Simulation summary

With r2SCAN+rVV10, we obtain for the reaction O(g) → O(surface) on initially bare Al(111), after adsorbing 21.8 O per nm² (0.83 nm² cell) (remark: this method missed its lab check; a rebuilt layer, which a real surface needn't reach) a mean differential reaction energy over the range from zero to this coverage of -7.99 eV.